Calculated properties

Si(100)-(2×1), with one H on each dimer atom, band of the Si-H stretch of SiH bonded to three Si (4 modes per cell) at the reacting site after the step Si-H* + MoCl5 → Si-MoCl4* + HCl, 1.2 nm² cell / rev-vdW-DF2 (remark: the product may have lower forms) / ω_harm (intensity-weighted mean) 2106 1/cm
monoclinic zirconium dioxide [P2_1/c, no. 14], H_i-Al_Zr, charge 0, C1 symmetry, local vibrational mode: the highest of 2, mainly a stretch of O-H / HSE06 at r2SCAN's lattice / harmonic wavenumber for a supercell of 72 lattice sites with single-k-point sampling 3734 1/cm
β-silicon nitride, Ti_Si-Si_N, charge +3, Cs symmetry, local vibrational mode: the 2nd highest of 4, mostly of atoms other than the defect's Si, in a phonon gap / RPBE at r2SCAN's lattice (remark: its lab check passed, but had no case like this) / harmonic frequency 823 1/cm
(101) surface of α-cristobalite SiO2 with 4.9 Q³ silanols/nm², gain peak (mostly the Hf-H stretch of HfH bonded to five C, N and O) in the infrared difference spectrum (after less before, reacting groups only, field normal to the surface, 20 cm-1 line width) of the step O-Hf(C5H5)(NMe2)2* → O-HfH(C5H5)(NMe2)* + MeN=CH2 (earlier: HfCp(NMe2)3 binds at O-H and loses NMe2 as HNMe2), slab model with a cell area of 1.6 nm² / r2SCAN+rVV10 (remark: such values missed their lab check in r2SCAN+rVV10; the product may have lower forms) / harmonic vibrational frequency 1558 1/cm
hydroxylated m-HfO2(-111) with 2.3 terminal and 2.3 bridging OH groups per nm², band of the O-H stretch of weakly hydrogen-bonded OH bonded to Hf (the higher in wavenumber of 2 such; one mode per cell) at the reacting site after the step O-H* + HfI4 → O-HfI3* + HI, slab model with a cell area of 1.3 nm² / GGA-PBEsol (remark: such values missed their lab check in r2SCAN+rVV10; the product may have lower forms) / harmonic vibrational frequency 3627 1/cm
wurtzite gallium(III) nitride [P6_3mc, no. 186], Si_N, charge 0, Cs but nearly C3v symmetry, local vibrational mode: the 2nd highest of 3, in a phonon gap / RPBE at r2SCAN's lattice (remark: its lab check passed, but had no case like this) / harmonic frequency 443 1/cm
Cl-terminated Si0.5Ge0.5(100)-(2×1) (one Cl per dimer atom), band of the Ge-Cl stretch of Cl bonded to Ge (4 modes per cell), slab model with a cell area of 1.2 nm² / GGA-PBEsol (remark: one random arrangement of the alloy) / ω_harm (intensity-weighted mean) 395 1/cm
alpha-aluminum oxide [R-3c, no. 167], H_i-C_O, charge +1, C1 symmetry, local vibrational mode: the highest of 3, mainly a stretch of C-H / HSE06 at r2SCAN's lattice / harmonic frequency 3218 1/cm
hafnium orthosilicate [I4_1/amd, no. 141], H_i-V_Hf, charge -1, C1 symmetry, local vibrational mode: the 2nd highest of 3 found about its light atoms, mainly a stretch of Si-O, in a phonon gap / HSE06 at r2SCAN's lattice (remark: its lab check passed, but had no case like this; further local modes may be missing) / harmonic frequency 777 1/cm
4H-silicon carbide [P6_3mc, no. 186], N_i-C_i, 4H polytype, charge +1, Cs symmetry, local vibrational mode: the 2nd highest of 5 / HSE06 at r2SCAN's lattice / harmonic frequency 1418 1/cm
In2O3(111) (bixbyite, hydroxylated, 3.4 bridging OH/nm²), band of the O-H stretch of OH bonded to three In (3 modes per cell), slab model with a cell area of 1.8 nm² / GGA-PBEsol (remark: such values missed their lab check in r2SCAN+rVV10) / ω_harm (intensity-weighted mean) 3687 1/cm
H/Ge(111) at 1 ML coverage (one H atop each surface Ge), band of the Ge-H stretch of GeH bonded to three Ge (one mode per cell) at the reacting site before the step Ge-H* + HfCl4 → Ge-HfCl3* + HCl, slab model with a cell area of 1.2 nm² / GGA-PBEsol / harmonic vibrational frequency 1985 1/cm